{"compound": "bare Ru(0001) surface versus a methylated amorphous SiO2 surface used to model SiOCH, with 2.8 Si-CH3 and 1.4 OH per nm²", "system": "initial uptake of bis(ethylcyclopentadienyl)ruthenium after the inhibitor 2,2,6,6-tetramethyl-3,5-heptanedione (enol) (100 Pa; a full layer wherever it stays), precursor at 10 Pa", "method": "transition-state theory on r²SCAN+rVV10 (no better than guessing on published processes)", "remark": "this method missed its lab check on sticking probabilities; first steps on ideal surfaces, not a film's selectivity; one patch of a glass that a learned potential made; the slab may have a lower form; this approach missed its lab check on selectivity; uptake on Ru(0001) is rough; uptake on SiOCH may be too high", "log10 uptake rate on Ru(0001) minus log10 uptake rate on SiOCH at 250 °C": 6.0, "log10 uptake rate on Ru(0001) minus log10 uptake rate on SiOCH at 350 °C": 4.2}